Computed values

crystal	space group	lab value	functional	result
Ra2LuTaO6	Fm-3m	-	HSE06	calculated bandgap 5.12 eV
MgNi6O7	R-3	-	r2SCAN+rVV10	calculated density 6.46 g/cm^3; energy relative to the most stable decomposition products 7 meV/atom; crystal binding energy relative to isolated atoms 5.13 eV per atom
nickel fluoride	P-31m	NiF2 (P42/mnm): bulk modulus 119 GPa	r2SCAN+rVV10	compression modulus 126 GPa
KTaSe3	P2_1/c	-	r²SCAN	cell volume per atom 28.7 Å3/atom